Simulation summary

Task: estimate the PET-MAD-S 1.6 (machine-learned potential) result for CaMg5Pt6 (Cmmm).
Answer: ΔHf -0.88 eV per atom

Task: estimate the DFT (LDA) result for Ag1 B2 Cu1 Se4 (I-4).
Answer: ΔHf -0.04 eV per atom

Q: What does DFT (LDA) give for P5 Sc4 Ta1 (Immm) (remark: doubtful: it includes the strain energy of another functional's geometry)?
A: The ΔHf is -1.43 eV per atom.

Q: What does DFT (r2SCAN) give for ordered Cs2Ba0.5Ca0.5Cl2I0.5Br1.5 (Amm2)?
A: The ΔHf is -2.38 eV per atom.

Q: What does hybrid DFT (HSE06) give for Hf3Co6B3Si2Ge (Fmm2)?
A: The ΔHf is -0.46 eV per atom.

Task: estimate the WC result for Ba2 Cl2 P1 Tl1 (P-6m2) (remark: doubtful: it includes the strain energy of another functional's geometry).
Answer: ΔHf -1.36 eV per atom

Q: What does DFT (PBEsol) give for Al1 Au2 Pd3 (Cmmm)?
A: The ΔHf is -0.47 eV per atom.

Task: estimate the PET-OMAD-S (machine-learned potential) result for Ga2 Pd2 Sc1 Y1 (P-3m1).
Answer: ΔHf -0.89 eV per atom

Task: estimate the MS1 result for Cr1 Pd4 (I4/m) (remark: not the ground state; doubtful: it includes the strain energy of another functional's geometry).
Answer: ΔHf -0.10 eV per atom

Q: What does SG4 give for ordered Zr5Mo0.5W0.5 (P-1) (remark: doubtful: it includes the strain energy of another functional's geometry)?
A: The ΔHf is 0.05 eV per atom.

Q: What does DFT (r2SCAN) give for TaMo3Ru10Co2 (I4/mmm)?
A: The ΔHf is -0.02 eV per atom.

Q: What does r2SCAN+rVV10 give for Sr6Co2C6P5N (Pm)?
A: The ΔHf is -0.38 eV per atom.

Q: What does r2SCAN+SOC give for Ag2 F6 Ga1 Pd1 (P-1) (remark: doubtful: it includes the strain energy of another functional's geometry)?
A: The ΔHf is -1.76 eV per atom.

Task: estimate the PET-OMAD-S (machine-learned potential) result for ordered Mg0.4Cd0.6Te (C2).
Answer: ΔHf -0.55 eV per atom

Task: estimate the vdW-DF result for Au3 In4 Sn2 (I-4m2) (remark: doubtful: it includes the strain energy of another functional's geometry).
Answer: ΔHf -0.03 eV per atom

Q: What does LAK give for Sc6TeSe (Amm2) (remark: doubtful: it includes the strain energy of another functional's geometry)?
A: The ΔHf is -0.67 eV per atom.